DFT results

- LuAlB2O6 [R-3]: r²SCAN lattice parameter along the a axis 4.672 Å, unit-cell edge length c 15.04 Å